Computed values

With rVV10, we obtain for pyrite-type O₂Ru a Ru spin moment of 0.00 Bohr magnetons.